Simulation summary

r²SCAN+rVV10 on rescaled rev-vdW-DF2 geometries run on interstitial N in the subsurface of Sc-terminated ScSi(010), axes c < a < b, the most weakly bound atom of an adsorbed layer of 5.2 N atoms/nm² (3 per cell), with the others left on the surface, most stable site up to 2.15 Å deep (remark: the same calculation in rev-vdW-DF2 missed its lab check on pure metals) finished: energy relative to N on the surface = 0.44 eV
BEEF-vdW on rescaled rev-vdW-DF2 geometries run on Al-terminated θ-CuAl2(001) with subsurface interstitial N, the most weakly bound atom of an adsorbed layer of 5.5 N atoms/nm² (4 per cell), with the others left on the surface, most stable site 2.15 to 5 Å deep (remark: the same calculation in rev-vdW-DF2 missed its lab check on pure metals) finished: energy relative to N on the surface = 0.72 eV
BEEF-vdW on rescaled rev-vdW-DF2 geometries run on interstitial N in the subsurface of Si-terminated ZrSi2(021), axes c < a < b, the most weakly bound atom of an adsorbed layer of 9.8 N atoms/nm² (6 per cell), with the others left on the surface, most stable site 2.58 to 5.16 Å deep (remark: the same calculation in rev-vdW-DF2 missed its lab check on pure metals; the layer reconstructs the surface, and other reconstructions may be lower) finished: energy relative to N on the surface = 2.06 eV